| crystal | space group | theory | DOS within ~0.4 eV of EF [states/eV per atom] | spin polarisation of the electronic states near the Fermi level [%] | largest local magnetic moment (spin contribution) [μ_B] |
|---|---|---|---|---|---|
| manganese iron nickel oxide MnFeNiO4 | Imma | DFT-PBEsol | 0.346 | 71.38 | 3.135 |